Simulation summary

Au2CuPd5 in I4/mmm, silver incorporated on the palladium sublattice (Ag_Pd) (next to 4 Au and 8 Pd), 1 in 20 by TM (remark: doubtful: it includes the strain energy of another functional's geometry) → substitutional energy 0.03 eV
IrMgNi2O6 in R3, tin incorporated on the nickel sublattice (Sn_Ni) (site 1 of 2), 1 in 8 by HSE06 (remark: doubtful: it includes the strain energy of another functional's geometry) → substitutional energy -1.87 eV
As2InK2Na in C2/c, germanium incorporated on the arsenic sublattice (Ge_As), 1 in 8 by LDA (remark: doubtful: it includes the strain energy of another functional's geometry) → substitutional energy 1.57 eV
GeIn2STe2 in I4mm, oxygen incorporated on the sulfur sublattice (O_S), 1 in 5 by rMS-RPBEl (remark: doubtful: it includes the strain energy of another functional's geometry) → substitutional energy -1.08 eV
Al3AsN2 in P63mc, zinc incorporated on the aluminum sublattice (Zn_Al) (next to 4 N), 1 in 24 by PBEsol → substitutional energy 0.67 eV
wolframite-type GaTaO4 in P2/c, H substituting for O (next to 2 Ga and 1 Ta), 1 in 16 by HSE06 (remark: doubtful: it includes the strain energy of another functional's geometry) → substitutional energy 5.45 eV
Se2TeY2 in Immm, antimony incorporated on the tellurium sublattice (Sb_Te), 1 in 7 by r2SCAN+D3(BJ)-ATM → substitutional energy 2.03 eV
hexagonal yttrium disilicide, aluminum incorporated on the silicon sublattice (Al_Si), 1 in 24 by PET-MAD-S 1.6 (machine-learned potential) → substitutional energy -0.23 eV
Al2Ga4N5P in R3, arsenic incorporated on the nitrogen sublattice (As_N) (site 3 of 3), 1 in 10 by HSE06 (remark: doubtful: it includes the strain energy of another functional's geometry) → substitutional energy 2.52 eV
Nb2C in P-3m1, Al substituting for Nb, 1 in 18 by r2SCAN → substitutional energy 1.25 eV
Nb3Se4 in P63/m, tellurium incorporated on the selenium sublattice (Te_Se) (6-fold site), 1 in 24 by SOGGA11 (remark: doubtful: it includes the strain energy of another functional's geometry) → substitutional energy 0.97 eV
monocalcium dialuminate in C2/c, germanium incorporated on the oxygen sublattice (Ge_O) (site 1 of 4), 1 in 28 by r2SCAN → substitutional energy 9.56 eV
Se3TeZn4 in Pmm2, sulfur incorporated on the tellurium sublattice (S_Te), 1 in 4 by PET-OMat-S+D3(BJ) (machine-learned potential) → substitutional energy -0.74 eV
rock-salt TaC in Fm-3m, Pd substituting for Ta, 1 in 16 by SevenNet-0 (machine-learned potential) → substitutional energy 3.51 eV
MgCuIn4 in I4/mcm, Li substituting for Mg, 1 in 4 by r2SCAN+rVV10 → substitutional energy -0.45 eV
Mo2S4V in P-1, tungsten incorporated on the molybdenum sublattice (W_Mo), 1 in 8 by r2SCAN (remark: doubtful: it includes the strain energy of another functional's geometry) → substitutional energy 0.22 eV
Mg2ScBiO6 in R3, Sn substituting for Sc, 1 in 7 by HSE06 (remark: doubtful: it includes the strain energy of another functional's geometry) → substitutional energy 5.81 eV
HfO8Zr3 in I-42m, niobium incorporated on the zirconium sublattice (Nb_Zr) (site 2 of 2), 1 in 12 by r2SCAN → substitutional energy 3.32 eV
Cr in Im-3m, Pb substituting for Cr, 1 in 32 by r2SCAN+rVV10 (remark: doubtful: it includes the strain energy of another functional's geometry) → substitutional energy 3.22 eV
copper monoxide in P42/mmc, tungsten incorporated on the copper sublattice (W_Cu), 1 in 16 by LDA (remark: doubtful: it includes the strain energy of another functional's geometry) → substitutional energy -0.89 eV
GaNiV in P-6m2, aluminum incorporated on the gallium sublattice (Al_Ga), 1 in 12 by SevenNet-0 (machine-learned potential) → substitutional energy -0.25 eV
monoclinic magnesium wolframate, manganese incorporated on the tungsten sublattice (Mn_W), 1 in 4 by PBEsol → substitutional energy 4.99 eV
Al5Mn in P21/m, tin incorporated on the aluminum sublattice (Sn_Al) (site 4 of 4), 1 in 30 by LDA (remark: doubtful: it includes the strain energy of another functional's geometry) → substitutional energy 0.42 eV
Cu4Nb5Si4 in I4/m, lead incorporated on the silicon sublattice (Pb_Si), 1 in 12 by PET-OMat-S (machine-learned potential) → substitutional energy 3.41 eV
As4Cu3MgSr2 in C222, gold incorporated on the copper sublattice (Au_Cu) (5-fold site), 1 in 9 by r2SCAN → substitutional energy 0.29 eV
Cu2MgS4Si in Pmn21, molybdenum incorporated on the silicon sublattice (Mo_Si), 1 in 4 by HSE06 → substitutional energy 1.62 eV
Rh3W in P63/mmc, arsenic incorporated on the rhodium sublattice (As_Rh), 1 in 18 by BEEF-vdW → substitutional energy 1.26 eV
Bi9La2Sr in P4/mmm, germanium incorporated on the bismuth sublattice (Ge_Bi) (site 2 of 4), 1 in 18 by PET-OMAD-S (machine-learned potential) → substitutional energy 0.15 eV
Bi3S2SbTe4 in Pm, phosphorus incorporated on the antimony sublattice (P_Sb), 1 in 4 by LDA (remark: doubtful: it includes the strain energy of another functional's geometry) → substitutional energy 0.86 eV
AgCu4Gd in F-43m, lithium incorporated on the copper sublattice (Li_Cu), 1 in 16 by HSE06 → substitutional energy 0.15 eV
As2GeLa4 in I-42d, antimony incorporated on the arsenic sublattice (Sb_As), 1 in 8 by SevenNet-l3i5 (machine-learned potential) → substitutional energy 0.59 eV
HfMgO6V2 in R3, tantalum incorporated on the hafnium sublattice (Ta_Hf), 1 in 4 by r2SCAN (remark: doubtful) → substitutional energy 1.87 eV